Simulation summary

[HSE06] baddeleyite-type HfO2, Ir interstitial defect, charge 0, spin 1/2, about C1 symmetry, nucleus: Hf with 7 O at 2.11 to 2.25 Å and 1 Ir at 2.51 Å, 2.51 Å from the atom with the most spin (remark: hardly checked against measurements for such a metal; this charge is never the stable one; the isotropic part lacks core polarization): isotropic ¹⁷⁷Hf hyperfine coupling a = -12.2 MHz, axial ¹⁷⁷Hf hyperfine coupling b (A∥ = a + 2b) = -0.84 MHz